First-principles data

Sn2PtWS3Se5 in Pm by rVV10 => mean Pt–neighbor distance (6 nearest neighbors) 2.536 angstrom, mean W–neighbor distance (6 nearest neighbors) 2.534 angstrom